Computed values

DFT (PBEsol) predicts that a Co2LuGe2(100) slab (I4/mmm) (5.8 Å thick) has a surface energy of 2.10 J/m^2.

DFT (PBEsol) gives a Fe3C-type Pt3Si(100) slab (8.3 Å thick) a surface energy of 1.97 J/m^2.

DFT (PBEsol) gives an Au5Ta(10-10) slab (P-62m) (17.1 Å thick) a surface energy of 1.52 J/m^2.

WC predicts that the (100) surface of Au3Ag (I4/mmm) (8.1 Å film) (remark: doubtful: it includes the strain energy of another functional's geometry) has a surface energy of 1.18 J/m^2.